Computed values

## (010)-oriented monoclinic ordered Mg0.25Cd0.75S0.5Te0.5 surface (space group Cm), thickness t = 8.7 Å
r2SCAN results
EA: 3.70 eV

## Li2TeI6 (space group R-3), sheet, 1 layer
r²SCAN+D3(BJ) results
EA: 4.29 eV

## rhombohedral ordered In0.875Ga0.125Se (space group R3m), two-dimensional (2D) nanosheet, number of layers: 1
r²SCAN+rVV10 results
remark: doubtful
EA: 4.23 eV

## (110)-oriented monoclinic AgSnTe3Y surface (space group P2_1/m), thickness t = 7.6 Å
HISS+SOC results
EA: 3.76 eV